formula, system, theory, remark, result
"silanol-terminated SiO2 (α-cristobalite, (101) face) with 4.9 single ≡Si–OH sites per nm²", "C atom (in C3H7ClSi; bonded to 2 H, C and Si) of the adsorbed product of the step O-Si(nPr)Cl2* + H → O-Si(nPr)Cl* + HCl (earlier: Si(nPr)Cl3 binds at O-H and loses Cl as HCl), areal coverage of 0.61 per square nanometer", r²SCAN+rVV10, the product may have lower forms, shortest C–H bond length 1.09 Å; largest bond length d(C–H) 1.10 Å; C–C bond length 1.53 Å; C–Si bond length 1.87 Å; Δz above the uppermost heavy atom of the adsorbate-free surface 2.0 Å
bare (-111) surface of monoclinic HfO2, "C atom (bonded to 3 H and Ga; C-Ga 1.99 Å) of intact adsorbed GaMe3, areal coverage of 0.76 per square nanometer", r²SCAN+rVV10, -, shortest C–H bond length 1.09 Å; largest bond length d(C–H) 1.10 Å; Δz above the uppermost heavy atom of the adsorbate-free surface 1.8 Å
clean NiAl(110), "C atom (bonded to 3 H and N; C-N 1.45 Å; one of 2 alike) of intact adsorbed Ti(NMe2)4, areal coverage of 1.08 per square nanometer", r²SCAN+rVV10, -, shortest C–H bond length 1.09 Å; largest bond length d(C–H) 1.10 Å; Δz above the uppermost heavy atom of the adsorbate-free surface 5.2 Å
Mo(110) (clean surface), "C atom (bonded to 3 H and C; one of 3 alike) of intact adsorbed AlEt3, areal coverage of 0.89 per square nanometer", r²SCAN+rVV10, "at best metastable, as a reacted form is lower", shortest C–H bond length 1.09 Å; largest bond length d(C–H) 1.10 Å; C–C bond length 1.53 Å; Δz above the uppermost heavy atom of the adsorbate-free surface 3.4 Å